Computed values

Within DFT-r2SCAN, hydrogen interstitial close to the amorphous HfO₂/amorphous Al₂O₃ interface (z = 0.8 Å into a-Al₂O₃ (z = 0 at interface 2), nearest bonded atoms 1 O at q = +1 and 2 Hf at q = -1) (remark: one site in one model; a metastable level in HSE06; the H stays a proton, with its electrons on the stack's own atoms; a charge may be bound only by the small cell; its depth differs with its charge; the same calculation in HSE06 missed its lab check) is found to have a defect level (+1/0) above EV of a-HfO₂ of 4.17 eV.

Within DFT-HSE06, an O vacancy with added H near the interface of amorphous HfO2 on amorphous SiO2 (1.2 Å into the amorphous HfO2 from interface 1) (remark: one site in one model; a metastable level; includes a wider rearrangement of the stack; its rebonding leaves an atom further out short of a bond; its depth differs with its charge; this method missed its lab check) is found to have a defect level (0/-1) above EV of a-HfO₂ of 4.46 eV.